Computed values

Q: What does LAK on r2SCAN geometries give for an In atom (neighbours O at 2.05, 2.12, 2.18, 2.19 and 2.22 Å; nearest metal Zn at 3.06 Å; 4.6 Å from the defect) at an O vacancy holding one H (charge 0; as H on metal; the missing O was bonded to 3 In; nearest metals In at 2.1 Å, In at 2.1 Å, In at 2.2 Å, Zn at 2.9 Å and Ga at 3.5 Å) in a-InGaZnO4 obtained at a quenching rate of 3 K ps⁻¹ (remark: a learned potential made the glass; it may ionize in a larger cell; this form is never the stable one in HSE06)?
A: The atomic s spin population ρs in the PAW sphere is 0.005 electrons, the p-projected spin density integrated over the atomic PAW sphere is 0.004 electrons and the d component of the site-projected spin magnetisation (PAW sphere) is 0.001 electrons.